Calculated properties

[r²SCAN+rVV10] SrO2 (space group No. 62): density = 4.45 g/cm³, cohesive energy per atom = 4.66 eV atom⁻¹; vs experimental value: SrO2 (tetragonal, I4/mmm): density = 4.78 g/cm³ (298 K)
[r2SCAN meta-GGA] ScVO4 (space group Cmcm): density = 3.40 g/cm³, cohesive energy per atom = 6.47 eV atom⁻¹; vs experimental value: ScVO4 (I41/amd): density = 3600 kg/m³
[r2SCAN meta-GGA] tetragonal beta-Bi2O3: density = 8.91 g/cm³, decomposition energy (negative if stable) = 8 meV per atom, cohesive energy per atom = 3.89 eV atom⁻¹; vs experimental value: density = 9.14 g/cm³ (β, tetragonal); Bi2O3 (P21/c): cohesive energy = 3.61 eV per atom (heats of formation)
[r2SCAN meta-GGA] Tl4Sn3O12 (space group No. 2): density = 9.15 g/cm³, decomposition energy (negative if stable) = 51 meV per atom, cohesive energy per atom = 3.99 eV atom⁻¹